{"formula": "scandium polonide (ScPo)", "sg": "P6₃/mmc, hexagonal", "xc": "r²SCAN", "remark": "doubtful", "mean Fermi velocity [10⁵ m/s]": 2.310}
{"formula": "TiRuCoGa", "sg": "F4̄3m, cubic", "case": "4 GPa", "xc": "r²SCAN", "density of states within about 0.2 eV of the Fermi level [states/eV per atom]": 0.109}
{"formula": "FeGa2S4", "sg": "P-42m", "xc": "SCAN+rVV10", "remark": "not the ground state", "largest spin moment on one atom [μB]": 3.377}
{"formula": "HfNiCuAl", "sg": "F4̄3m, cubic", "xc": "GGA-PBEsol", "density of states within about 0.2 eV of the Fermi level [states/eV per atom]": 0.437, "mean Fermi velocity [10⁵ m/s]": 4.187, "shear modulus (Hill average) [GPa]": 55.30, "Young's modulus (Hill average) [GPa]": 148.9, "elastic constant C11 [GPa]": 211.0, "elastic constant C12 [GPa]": 136.7}
{"formula": "Sn₂Ge₂STe₃", "sg": "R3m, rhombohedral", "case": "+3% equibiaxial strain in (0001)", "xc": "GGA-PBEsol", "energy relative to the unstrained cell [meV/atom]": 12.08, "mean in-plane stress, positive in tension [GPa]": 2.346}
{"formula": "YSn", "sg": "Cmcm", "xc": "r²SCAN", "density [g/cm³]": 6.258, "mean distance to the nearest neighbour [Å]": 3.066, "lattice constant a [Å]": 4.491, "lattice constant b [Å]": 11.42, "lattice constant c [Å]": 4.295, "mean distance from the Sn site to its 9 nearest neighbours [Å]": 3.178}
{"formula": "hydrogen (H)", "sg": "P6₃/mmc, hexagonal", "case": "4 GPa", "xc": "HSE06+BSE", "binding energy of the lowest direct exciton [eV]": 1.752, "energy of the lowest bright exciton [eV]": 7.160, "refractive index at 589 nm with excitons": 1.591, "experimental value": "H2 (solid, P63/mmc) at ambient pressure: refractive index = 1.13 (at 514 nm, 4.4 K, parahydrogen)"}
{"formula": "Cu₂NiZrO₄", "sg": "P2/m, monoclinic", "xc": "vdW-DF-cx", "magnetic moment [μB per atom]": 0.2}
{"formula": "HfPt₂Se₅Te", "sg": "P3m1, trigonal", "xc": "rVV10", "volume [Å³ per atom]": 24}
{"formula": "Hf2NSe", "sg": "R3m", "xc": "GGA-PBEsol", "elastic constant C13 [GPa]": 138.6, "elastic constant C33 [GPa]": 309.6, "elastic constant C44 [GPa]": 101.3, "Drude plasma energy (mean over directions) [eV]": 5.293, "Drude plasma energy (in the basal plane) [eV]": 5.083, "Drude plasma energy (along c) [eV]": 5.691}
{"formula": "NbNi₅", "sg": "F4̄3m, cubic", "xc": "r²SCAN", "formation energy [eV per atom]": -0.2}
{"formula": "Ir5Pt", "sg": "Cmmm", "case": "+2% biaxial strain in the (001) plane", "xc": "r²SCAN", "remark": "without LO-TO splitting", "highest zone-center phonon [cm⁻¹]": 191}
{"formula": "SrPt3Si2", "sg": "P6/mmm", "xc": "HSE", "lowest optical phonon at the zone centre (negative if imaginary) [cm⁻¹]": -65.05}
{"formula": "In₂Ga₂SSe₃", "sg": "R3m, rhombohedral", "xc": "optB86b-vdW", "calculated smallest direct gap [eV]": 0.475}
{"formula": "indium sulfide (In₂S₃)", "sg": "R3̄c, rhombohedral", "xc": "evGW@r²SCAN", "calculated band gap [eV]": 1.5, "experimental value": "In2S3 (β, I41/amd): band gap = 2.1 eV (indirect)"}
{"formula": "Co₂Al₂Si", "sg": "P3̄m1, trigonal", "xc": "HISS", "density of states within about 0.2 eV of the Fermi level [states/eV per atom]": 0.389, "shear modulus (Hill average) [GPa]": 109.3, "Young's modulus (Hill average) [GPa]": 275.5, "elastic constant C11 [GPa]": 334.1, "elastic constant C12 [GPa]": 157.6, "elastic constant C13 [GPa]": 102.2}